{"formula": "MgAg2SiTe4", "sg": "I-42m, tetragonal", "xc": "HSE06", "lattice constant a [Å]": 6.280, "lattice constant c [Å]": 12.71, "density [g/cm³]": 5.157, "mean distance to the nearest neighbour [Å]": 2.632, "shortest distance between two atoms [Å]": 2.528}
{"formula": "Mg4Co", "sg": "I4/m", "case": "Cd substituting for Mg, 1 in 20", "xc": "r2SCAN", "lattice constant a [Å]": 7.656, "lattice constant c [Å]": 3.116, "mean distance from the doped site to its 2 nearest neighbours [Å]": 2.702, "change in volume per atom [%]": -0.509}
{"formula": "Pt6PdNi8", "sg": "C2/m, monoclinic", "xc": "r2SCAN", "lattice constant a [Å]": 8.267, "lattice constant b [Å]": 11.23, "lattice constant c [Å]": 5.887}
{"formula": "Heusler Co2MnGa", "case": "Pt at the Co position, on 1 of 16 sublattice sites", "xc": "PBEsol", "lattice constant a [Å]": 5.671, "mean distance from the doped site to its 8 nearest neighbours [Å]": 2.534, "change in volume per atom [%]": 1.994}
{"formula": "diyttrium carbide", "sg": "Fd-3m, cubic", "xc": "r2SCAN", "lattice constant a [Å]": 10.35, "density [g/cm³]": 4.554, "mean distance to the nearest neighbour [Å]": 2.497, "shortest distance between two atoms [Å]": 2.497}
{"formula": "IrIn6", "sg": "P4/mmm, tetragonal", "case": "Ge at the In position (site 1 of 3), on 1 of 24 sublattice sites", "xc": "r2SCAN", "lattice constant a [Å]": 4.722, "lattice constant c [Å]": 7.419, "mean distance from the doped site to its 12 nearest neighbours [Å]": 3.239, "change in volume per atom [%]": -1.935}
{"formula": "La2CoCrO6", "sg": "R-3, rhombohedral", "xc": "PBEsol", "lattice constant a [Å]": 5.441, "lattice constant c [Å]": 12.96}
{"formula": "L12 MnPt3", "sg": "Pm-3m, cubic", "case": "Pb at the Mn position, on 1 of 8 sublattice sites", "xc": "PBEsol", "lattice constant a [Å]": 3.898, "mean distance from the doped site to its 12 nearest neighbours [Å]": 2.828, "change in volume per atom [%]": 2.000}
{"formula": "KNaTa2O6", "sg": "Fm-3m, cubic", "case": "Li at the Na position, on 1 of 4 sublattice sites", "xc": "r2SCAN", "lattice constant a [Å]": 7.939, "mean distance from the doped site to its 12 nearest neighbours [Å]": 2.719, "change in volume per atom [%]": 0.116}
{"formula": "CuAlSeTe", "sg": "I2_12_12_1, orthorhombic", "xc": "HSE06", "lattice constant a [Å]": 5.846, "lattice constant b [Å]": 5.877, "lattice constant c [Å]": 11.49, "density [g/cm³]": 4.998, "mean distance to the nearest neighbour [Å]": 2.480, "mean distance from Al to its 4 nearest neighbours [Å]": 2.514}
{"formula": "HfPdCuGa", "sg": "F-43m, cubic", "case": "Mo at the Hf position, on 1 of 8 sublattice sites", "xc": "r2SCAN", "lattice constant a [Å]": 6.250, "mean distance from the doped site to its 8 nearest neighbours [Å]": 2.657, "change in volume per atom [%]": -1.038}
{"formula": "Ba3Sr5Ti8O24", "sg": "P4/mmm, tetragonal", "xc": "r2SCAN", "lattice constant a [Å]": 7.891, "lattice constant c [Å]": 7.890}
{"formula": "ruthenium dioxide", "sg": "P4_2/mnm, tetragonal", "case": "C at the O position, on 1 of 16 sublattice sites", "xc": "r2SCAN", "lattice constant a [Å]": 4.548, "lattice constant c [Å]": 3.049, "mean distance from the doped site to its 3 nearest neighbours [Å]": 1.893, "change in volume per atom [%]": 1.137}
{"formula": "SnGe11Si4", "sg": "P1, triclinic", "xc": "r2SCAN", "lattice constant a [Å]": 3.996, "lattice constant b [Å]": 6.924, "lattice constant c [Å]": 13.74}
{"formula": "thortveitite-type scandium pyrogermanate", "case": "As at the Ge position, on 1 of 8 sublattice sites", "xc": "HSE06", "lattice constant a [Å]": 6.511, "lattice constant b [Å]": 8.720, "lattice constant c [Å]": 4.967, "mean distance from the doped site to its 4 nearest neighbours [Å]": 1.806, "change in volume per atom [%]": 0.583}
{"formula": "Fe3Pt2Ni5", "sg": "P4/mmm, tetragonal", "case": "Al at the Ni position (site 2 of 3), 10% Al doping", "xc": "PBEsol", "lattice constant a [Å]": 2.595, "lattice constant c [Å]": 17.64, "mean distance from the doped site to its 12 nearest neighbours [Å]": 2.596, "change in volume per atom [%]": 1.129}
{"formula": "GaAlNP", "sg": "Pmn21", "xc": "r2SCAN", "lattice constant a [Å]": 3.487, "lattice constant b [Å]": 6.148, "lattice constant c [Å]": 5.686}
{"formula": "MgCd4Se2Te3", "sg": "Cm, monoclinic", "xc": "HSE06", "lattice constant a [Å]": 14.93, "lattice constant b [Å]": 4.511, "lattice constant c [Å]": 11.03}
{"formula": "Zr2InC", "sg": "R-3m", "case": "Ag substituting for In, 1 in 7", "xc": "r2SCAN", "lattice constant a [Å]": 3.351, "lattice constant c [Å]": 22.51, "mean distance from the doped site to its 12 nearest neighbours [Å]": 3.220, "change in volume per atom [%]": -0.706}
{"formula": "In3B2P2As3", "sg": "Cm, monoclinic", "case": "Si at the As position (next to 1 B), on 1 of 9 sublattice sites", "xc": "r2SCAN", "lattice constant a [Å]": 20.72, "lattice constant b [Å]": 3.739, "lattice constant c [Å]": 5.437, "mean distance from the doped site to its nearest neighbour [Å]": 2.032, "change in volume per atom [%]": -1.101}
{"formula": "EuFCl", "sg": "P4/nmm, tetragonal", "xc": "PBEsol", "lattice constant a [Å]": 4.020, "lattice constant c [Å]": 6.909, "density [g/cm³]": 6.139, "mean distance to the nearest neighbour [Å]": 2.651, "shortest distance between two atoms [Å]": 2.473, "experiment": "a = 4.118 Å (PbFCl type)"}
{"formula": "La4Cu4O4SSe3", "sg": "P4mm, tetragonal", "case": "Gd at the La position (site 3 of 3), on 1 of 8 sublattice sites", "xc": "PBEsol", "lattice constant a [Å]": 5.637, "lattice constant c [Å]": 8.551, "mean distance from the doped site to its 4 nearest neighbours [Å]": 2.248, "change in volume per atom [%]": -0.885}
{"formula": "Cu7GaSi2", "sg": "I4/mmm, tetragonal", "case": "Al at the Ga position, on 1 of 5 sublattice sites", "xc": "r2SCAN", "lattice constant a [Å]": 3.986, "lattice constant c [Å]": 16.51, "mean distance from the doped site to its 12 nearest neighbours [Å]": 2.613, "change in volume per atom [%]": -0.034}
{"formula": "molybdenum diarsenide", "sg": "C2/m, monoclinic", "case": "Si at the Mo position, on 1 of 12 sublattice sites", "xc": "r2SCAN", "lattice constant a [Å]": 9.093, "lattice constant b [Å]": 3.492, "lattice constant c [Å]": 7.565, "mean distance from the doped site to its 11 nearest neighbours [Å]": 2.907, "change in volume per atom [%]": 1.737}